Calculated properties

Task: estimate the LDA result for La2InTe (P4/mmm).
Answer: N(E) within ~0.2 eV of EF 0.752 states/eV per atom and average Fermi velocity 3.470 10⁵ m/s

Q: What does evGW0@PBEsol give for InScO3 (R3c)?
A: The theoretical minimum direct energy gap is 4.400 eV.

Task: estimate the GAM result for MgSnP2 (I-42d).
Answer: formation enthalpy -0.10 eV per atom

Task: estimate the HSE06 result for BaAgSi6 (P4/mmm).
Answer: theoretical band gap 0.00 eV

Q: What does PET-OMat-S (machine-learned potential) give for TaZr3Ti2N6 (P-3m1)?
A: The formation enthalpy is -1.63 eV per atom.

Q: What does LDA give for CaTlSCl (R3m)?
A: The compression modulus is 38 GPa.

Task: estimate the SCAN result for RbMgAgTe2 (I-4m2) (-1% uniaxial strain along [001]).
Answer: theoretical minimum direct energy gap 1.997 eV

Q: What does HSE06 give for AlBN2 (Cm) (+0.75% biaxial strain in the (001) plane)?
A: The theoretical band gap is 4.23 eV.

Q: What does AM05 give for Mg4SnS4Te (R3m)?
A: The theoretical band gap is 0.63 eV.

Task: estimate the PBEsol result for TlGa4AlP6 (P3m1).
Answer: wavenumber of the lowest-lying optical phonon at the Brillouin zone centre (negative if imaginary) 32.95 cm⁻¹

Task: estimate the PBEsol result for BaPbBO3Br (P3) (+2.4% biaxial strain in the (0001) plane).
Answer: E(ε) − E(0) 6.450 meV per atom and average in-plane normal stress (+ tensile, − compressive) 1.907 GPa

Task: estimate the PET-OMAD-S (machine-learned potential) result for CdHg3O4 (Pm-3m).
Answer: volume 13.8 Å^3/atom